At the r²SCAN level, Al2Ga3N3P2 (Cm, No. 8) shows a mean distance d_avg of the 4 nearest atoms from the Ga site of 2.131 Å.
At the r²SCAN level, KGaS2 (C2) shows a mean distance d_avg of the 4 nearest atoms from the Ga site of 2.286 Å.
At the r²SCAN level, GaNaAs (C2/m, No. 12) shows a mean distance d_avg of the 4 nearest atoms from the Ga site of 2.547 Å.
At the r²SCAN level, Ga8AsP3Sb4 (C2, No. 5) shows a mean distance d_avg of the 4 nearest atoms from the Ga site of 2.521 Å.
At the r²SCAN level, Ga4In2PSb5 (Cm, No. 8) shows a mean distance d_avg of the 4 nearest atoms from the Ga site of 2.646 Å.